Computed values

1. free-standing HfO$_2$ slab (parent phase: polar orthorhombic Pca21, orientation: (001), cation layers: 6), c as the polar axis, O exchanged for F on the negative surface and F⁻ adsorbed on the positive surface, 1 of each per 1×2 cell of area 52 Å²: LDA on r2SCAN+rVV10 geometries (remark: not checked against measurements) ΔE$_{vac}$ (P+ surface minus P− surface) 0.39 eV
2. germanium-I, substitutional iridium atom, neutral charge state with 1 unpaired electron: HSE06 (partly with r2SCAN force constants) + T-matrix and Boltzmann transport (remark: the same calculation in r2SCAN missed its lab check; leaves out scattering by the defect's spin or reorientation; from a small supercell, whose images affect the defect strongly) defect concentration at which κ$_{latt}$(300 K) is 10% below its defect-free value 3.2e+18 cm⁻³, defect concentration at which κ$_{latt}$(300 K) is 50% below its defect-free value 7.2e+19 cm⁻³
3. single H atom inserted into amorphous Ru$_{80}$P$_{20}$, avg. over cells, lowest-energy site occupancy 1/2, equilibrium with H$_2$ (ideal gas): PBEsol on rescaled r2SCAN geometries (remark: the same calculation in r2SCAN missed its lab check on diffusion barriers; a learned potential made the glass) decimal logarithm of the gas-phase pressure in bar at 25 °C -0.9, decimal logarithm of the gas-phase pressure in bar at 100 °C 0.6, decimal logarithm of the gas-phase pressure in bar at 400 °C 3.3
4. the reaction Cu(hfac)* + H* → Cu* + Hhfac* on Al/Cu-terminated θ-CuAl2(101), Hhfac: hexafluoroacetylacetone (enol), hfac: hexafluoroacetylacetonate: r2SCAN+rVV10//rev-vdW-DF2 (remark: this method puts whole depositions too far uphill) reaction energy with each species adsorbed separately 0.58 eV
5. melt-quenched amorphous InGaZnO$_4$ (quench rate 3 K/ps), In atom (neighbours O at 2.08, 2.12, 2.13, 2.15, 2.22 and 2.25 Å; nearest metal Ga at 2.93 Å; 6.33 Å from the defect) at an O vacancy holding one H (charge 0; as H on metal; the missing O was bonded to 1 In and 2 Ga; nearest metals Ga at 1.8 Å, Ga at 2.2 Å, In at 2.4 Å, In at 3.2 Å and In at 3.7 Å): LAK on r2SCAN geometries (remark: a learned potential made the glass; it may ionize in a larger cell; this form is never the stable one in HSE06) spin-up minus spin-down s-electron count in the atomic PAW sphere 0.004 electrons, p spin population ρ$_p$ inside the atom's PAW sphere 0.001 electrons, d contribution to the atomic spin moment inside the PAW sphere 0.000 electrons
6. a-In-Ga-O (cation ratio In:Ga = 2:1), In atom (bonded to 6 O; to 7 O without the defect; 2.37 Å from the defect) at an O vacancy (charge +2; the missing O was bonded to 2 In and 2 Ga; nearest metals Ga at 2.3 Å, Ga at 2.3 Å, In at 2.4 Å, In at 2.4 Å and In at 3.6 Å): LAK on r2SCAN geometries (remark: such values missed their lab check, which had only other elements; a learned potential made the glass) ¹¹⁵In nuclear quadrupole coupling constant (C_Q) 206 MHz
7. zirconium silicate (#141), zirconium vacancy, net magnetization 1 μB (q = -3), 0 μB (q = -4): DD-r2SCAN (remark: one charge is never the lowest (negative U); the carrier changes its orbital on the way; from an extrapolated curve; such barriers missed their lab check, and real ones can be far lower) classical hole trapping barrier from configuration-coordinate potential energy curves, defect charge -4 before capture 0.23 eV
8. wurtzite GaN with 16.7% Fe on the cation sublattice, cell and ions relaxed to zero stress, one Ga$_{40}$Fe$_8$N$_{48}$ SQS cell, single ferroelectric domain: r2SCAN+rVV10 (remark: this method missed its lab check; an electronic state is unsure) piezoelectric coefficient d$_{33}$ 3.0 pm/V, piezoelectric coefficient d$_{31}$ -1.5 pm/V, piezoelectric coefficient d$_{15}$ -3.0 pm/V, d$_{33,f}$ with in-plane substrate clamping, along c 2.09 pm/V